Q: What does DFT (PBEsol) give for intermetallic CaZnAl3 in No. 107?
A: The logarithmic mean energy of the phonons that couple is 20.9 meV and the product of λ and the phonons' mean square energy is 142 meV².